Compound	Space group	Method	Result	measured
trigonal MgZr₂N₃	P-3m1, No. 164	r2SCAN	net spin moment 0.00 μB/atom	-
hexagonal LaCuO₂	P6₃/mmc, No. 194	PBEsol, Reuss's bound at 300 K	bulk modulus in the Reuss approximation at room temperature calculated with the PBEsol functional 106.8 GPa	LaCuO2 (delafossite, R-3m): bulk modulus = 154 GPa (powder, 298 K, 3rd-order Birch-Murnaghan fit, high-pressure XRD)
rhombohedral Ca₃Ta₄N₈	R-3m, No. 166	r2SCAN, from the optical spectrum	free-carrier plasma frequency ωp 3.74 eV	-
(1 1 1)-oriented tetragonal ScSbTe surface	P4/nmm, No. 129	r2SCAN	E_surf 0.41 J m-2	-